crystal & system & functional & remark & log10 k_des (s⁻¹) at 200 °C & log10 k_des (s⁻¹) at 300 °C & log10 k_des (s⁻¹) at 400 °C \\
\hline
Cu(acac)2 adsorbed on Al/Cu-terminated η2-CuAl(001) (axes b < c < a) & acac: acetylacetonate & detailed balance with unit sticking on r2SCAN+rVV10//rev-vdW-DF2 & the same calculation in rev-vdW-DF2 missed its lab check on binding energies & -30.0 & -21.6 & -15.7 \\